monoclinic hafnium oxide, C_{O}–Sr_{Hf} pair, charge +4, at a 3-fold site of O, C1 symmetry / RPBE at r2SCAN's lattice / average C–O bond length over 3 bonds to the defect C 1.294 angstrom
alpha-quartz silica in P3221, C_{Si}–O_{i} pair, charge +1, C1 symmetry / RPBE at r2SCAN's lattice / average C–O bond length over 3 bonds to the defect C 1.296 angstrom / O-O bond distance at the defect site 1.350 angstrom
β-Ga2O3 in C2/m, C on O's site next to Zn on Ga's site, charge +3, at a 4-fold site of Ga and a 3-fold site of O, C1 symmetry / PBEsol at r2SCAN's lattice / average C–O bond length over 3 bonds to the defect C 1.295 angstrom
alpha-Al2O3 in R-3c, C on Al's site next to a vacancy of Al, charge -2, C3 symmetry / RPBE at r2SCAN's lattice / average C–O bond length over 3 bonds to the defect C 1.296 angstrom
HfZrO4 in Pc, C on O's site next to Sr on Hf's site, polar orthorhombic phase, Hf and Zr in alternate (001) planes, charge +4, at a 3-fold site of O, C1 symmetry / r²SCAN (remark: the structure changed as it relaxed) / average C–O bond length over 3 bonds to the defect C 1.279 angstrom / total spin moment m_spin 0 μ_B
monoclinic zirconia, C_{i}, charge +4, C1 symmetry / RPBE at r2SCAN's lattice (remark: the structure may be metastable in r2SCAN) / average C–O bond length over 3 bonds to the defect C 1.293 angstrom